Computed values

| compound | symmetry | case | functional | tensile surface stress averaged over directions [N/m] |
|---|---|---|---|---|
| tetragonal scheelite BVO(101) slab | I4_1/a, No. 88 | Bi termination above O | DFT-r2SCAN | 0.2 |
| hexagonal Sr3GaN3(10-11) slab | P6_3/m, No. 176 | Sr termination above N | DFT-r2SCAN | -0.8 |
| trigonal Cr2Te3 (chromium(III) telluride) | P-31c, No. 163 | (10-10)-oriented surface, a half-occupied layer of Cr2Te4 termination above Cr3Te4 | DFT-r2SCAN | 0.2 |
| orthorhombic FePt2(001) slab | Cmcm, No. 63 | FePt2 termination above FePt2 | DFT-r2SCAN | 2.3 |
| tetragonal CsPb2Cl5(101) slab | - | a half-occupied layer of Cl termination above Cl and Pb | r2SCAN+rVV10 | 0.1 |
| trigonal BiNiTeO6(10-10) slab | P-31c, No. 163 | Ni (out of NiTe) termination above 2 O, 2 O, Te (out of NiTe) and Bi2O4 | DFT-r2SCAN | 0.4 |
| cubic BiPtTe(210) slab | P2_13, No. 198 | a half-occupied layer of Pt termination above BiTe | r2SCAN+rVV10 | 0.4 |
| tetragonal MnCo4Ge6(101) slab | I-42m, No. 121 | a half-occupied layer of MnGe termination above Ge | DFT-r2SCAN | 0.7 |
| orthorhombic Pb3ZrTi2O9(010) slab | Pmm2, No. 25 | a half-occupied layer of PbO termination above TiO2, PbO and ZrO2 | DFT-r2SCAN | 1.4 |
| monoclinic Pd3Sn4(001) slab | C2/m, No. 12 | PdSn termination above Sn | DFT-r2SCAN | 0.6 |
| orthorhombic TiIrP(001) slab | Pnma, No. 62 | Ti termination above P | DFT-r2SCAN | 3.8 |
| tetragonal GdCu2Sn2(102) slab | P4/nmm, No. 129 | Cu termination above Gd | DFT-r2SCAN | 0.7 |
| orthorhombic Mo4O11(010) slab | Pnma, No. 62 | a half-occupied layer of O termination above Mo4O4 | DFT-r2SCAN | 0.0 |
| orthorhombic HfTi2N(010) slab | Cmmm, No. 65 | Ti termination above HfN | DFT-r2SCAN | 1.0 |
| tetragonal PuRh2Si2(103) slab | I4/mmm, No. 139 | Rh termination above Si | DFT-r2SCAN | -0.1 |
| cubic HoPt2(100) slab | Fd-3m, No. 227 | a half-occupied layer of Ho termination above 2 Pt | DFT-r2SCAN | 1.5 |